| compound | case | method | remark | Gibbs energy rise at 25 °C (between the two points that set ωB97M-V's barrier) [kJ/mol] |
|---|---|---|---|---|
| the aqueous cleavage of the Ge-Si bond of Ge(SiH3)(OH)2-SiH3 (a cluster model of SiGe) by OH⁻ | 4 further explicit waters, etchant at 1 mol/L, associative path | B3LYP-D4/C-PCM | this method missed its lab check; ωB97M-V's barriers for Ge and SiGe are far above those from measured etch rates | 90.9 |